When Hf substituting for Sn in LiNbO3-type ZnSnO3 (R3c) (1 in 8) is calculated with r2SCAN meta-GGA, the lattice parameter a is 5.271 Å, the unit cell dimension c is 14.07 Å, the mean distance between the dopant and its 6 nearest neighbours is 2.085 Å and the atomic volume change ΔΩ/Ω$_{0}$ is 0.374 %.

When RbCdInIBr5 (P1) is calculated with DFT (PBEsol), the average volume per atom is 37 Å³ per atom.

When SnS (Amm2) is calculated with optPBE-vdW, the electronic DOS in a window of about ±0.4 eV centered on the Fermi energy is 0.058 states/eV per atom.

We ran DFT (PBEsol) on the iron copper oxide FeCuO (P4/nmm, no. 129) (remark: not the ground state) and found that its lattice parameter a is 2.706 Å, its unit cell dimension c is 8.390 Å, its density is 7.319 g/cc, its mean nearest-neighbor separation is 2.105 Å and its separation of the closest pair of atoms is 1.973 Å.